DFT results

near-interfacial C_i defect in the SiO2-on-4H-SiC(11-20) structure, d = 6.3 Å into 4H-SiC (interface 2), q = +2: 1 C + 2 Si bonded, q = -2: 1 C + 3 Si bonded | HISS (remark: one site in one model; the same calculation in HSE06 missed its lab check) | defect level (+2/+1) above EV of 4H-SiC: 1.05 eV | defect level (+1/0) above EV of 4H-SiC: 1.81 eV | defect level (0/-1) above EV of 4H-SiC: 2.88 eV | defect level (-1/-2) above EV of 4H-SiC: 3.26 eV